First-principles data

W3VS7Te (P1) by optB88-vdW (remark: doubtful) → density of states within about 0.4 eV of the Fermi level 0.333 states/eV per atom
Al2Sr3Ge2, (010) thin film, thickness of about 7 Å, with substitution of the outermost Al by Sn by HSE (remark: doubtful: this k-mesh is coarse for a metal) → work function 3.39 eV
ordered WSe0.5Te1.5 (Cm), 2D form, layer count 4 by MVS (remark: doubtful) → electron affinity 3.61 eV
(100) NiFe2As surface (I4/mmm), t_film = 5.2 Å by PBEsol+DMFT → theoretical band gap 0.00 eV
hexagonal GeSb4Te7 (P-3m1), Sc substituting for Sb (site 1 of 2), 1 in 12 by HSE (remark: doubtful: it includes the strain energy of another functional's geometry) → substitution energy -3.35 eV
TaAs2 (I4/mmm) by optB88-vdW → density of states within about 0.2 eV of the Fermi level 0.458 states/eV per atom, mean Fermi velocity 8.846 10⁵ m/s
VZrSe4 (P2_1), neutral Zr self-interstitial, simulation box of 24 atoms by GGA-PBEsol → density of states within about 0.4 eV of the Fermi level 0.450 states/eV per atom, spin polarisation near the Fermi level 38.43 %, net spin moment of the cell 5.786 μB, largest spin moment on one atom 1.662 μB
ZnMnF4 (P2_1/c) by SOGGA (remark: not the ground state) → mean electron effective mass 0.47 electron masses
(110) RhMo surface (P4/mmm), t_film = 9.6 Å by r2SCAN+SOC → surface energy 3.08 J/m²
MgYAl, (10-10) film, about 9 Å thick by DFT-LDA → density of states within about 0.2 eV of the Fermi level 1.036 states/eV per atom
Ta2TiMgO8 (C2), neutral antisite Ti on the Ta sublattice (8-fold site), simulation box of 24 atoms by r²SCAN → mean outward shift of the defect site's first shell of neighbours 0.031 Å, largest shift of a host atom 0.191 Å
Al3Pd2IrY3 (P-62m) by PET-OMAD-S (machine-learned potential) → shear modulus (Hill average) 28.13 GPa, Young's modulus (Hill average) 77.21 GPa, elastic constant C11 131.3 GPa, elastic constant C12 73.45 GPa, elastic constant C13 94.50 GPa, elastic constant C33 122.9 GPa
Co5Se8 (I-4m2), neutral H interstitial, supercell of 26 atoms, under selenium-rich conditions by PET-OMat-S (machine-learned potential) → formation energy 0.21 eV
NbRu5Al4 (P4/mmm) by r²SCAN → formation energy -0.69 eV per atom
LiIrBi2O6 (R3), Te substituting for Bi (site 1 of 2), 1 in 8 by r²SCAN → lattice constant a 5.599 Å, lattice constant c 14.00 Å, mean distance from the doped site to its 6 nearest neighbours 2.212 Å, change in volume per atom 0.325 %
InAg6Sb (P-6m2), Cd dopant on an Ag site (site 1 of 2), 1 out of 18 by GGA-PBEsol (remark: doubtful) → substitution energy 0.08 eV
SnCuCa (Pnma) by r2SCAN+SOC → density of states within about 0.4 eV of the Fermi level 0.400 states/eV per atom
β-NaFeO2-type MgSiN2, Y dopant on a Mg site, 1 out of 8 by r2SCAN+rVV10 → substitution energy 1.95 eV
Ga4Ni3RuY2 (P-4m2), neutral missing Ni atom (4-fold site), simulation box of 30 atoms by r²SCAN → mean outward shift of the defect site's first shell of neighbours -0.089 Å, largest shift of a host atom 0.226 Å
CaNaP (F-43m) by optB88-vdW → mean electron effective mass 0.69 electron masses
Cs2Se (Fdd2), (010) surface, 14.4 Å film by HISS → ionization potential 3.20 eV
TiNi3Si4 (Pmc21), Sb substituting for Si (site 3 of 4), 12.5% Sb by HSE → density of states within about 0.4 eV of the Fermi level 0.309 states/eV per atom
chalcopyrite SnZnAs2 by r2SCAN50 → theoretical widest gap near the Fermi level 3.018 eV, theoretical gap between filled and empty levels 3.018 eV [expt.: band gap = 0.73 eV]
CsPdTe (C2/m) by r²SCAN → lattice constant a 14.35 Å, lattice constant b 4.677 Å, lattice constant c 6.881 Å, density 5.515 g/cm³, mean distance to the nearest neighbour 2.900 Å, β of the conventional cell 106.9 °